With HISS, we obtain for In substituting for Al (next to 1 As and 3 Sb) in Al4PAsSb2 (P3m1) (1 in 36) a computed largest gap near E_F of 1.312 eV and a computed HOMO-LUMO energy gap ΔE_HL of 1.312 eV.

Calculations on Zn on the Ag site (ZnAg) (site 1 of 2) in HgAg₂Br₂I₂ (C2, monoclinic) (sublattice concentration 1/10) with DFT-LDA yield a computed largest gap near E_F of 0.698 eV and a computed HOMO-LUMO energy gap ΔE_HL of 0.000 eV.

With HSE12s, we obtain for NiLaO₆I(112̄0) surface (P312, trigonal) (t_film = 5.2 Å) a maximum atom-resolved spin moment of 0.962 μB.

With AM05, we obtain for W₂TaTi(110) surface (F4̄3m, cubic) (t_film = 11.2 Å) a D(E) averaged from about 0.2 eV below to about 0.2 eV above E_F of 1.134 states/eV per atom.

With HSE, we obtain for Ir₂Si(100) surface (Pnma, orthorhombic) (t_film = 10.5 Å) (remark: doubtful: it includes the strain energy of another functional's geometry) a surface energy σ of 2.75 J/m2.

Calculations on ScYCS(112̄0) surface (R3m, rhombohedral) (t_film = 7.1 Å) with MACE-MPA-0 (machine-learned potential) yield a surface energy σ of 1.52 J/m2.

Calculations on InFeZr₂ (P4/mmm, tetragonal) with GGA-PBEsol yield a ΔE_f of -0.26 eV atom⁻¹.

With r²SCAN, we obtain for Zn on the Li site (ZnLi) in BaLiSb (P6₃/mmc, hexagonal) (sublattice concentration 1/8) (remark: doubtful: the moment doesn't fit the electron count, so bands are partly filled on this k-mesh) a total spin magnetic moment of the cell of 0.778 μB and a maximum atom-resolved spin moment of 0.093 μB.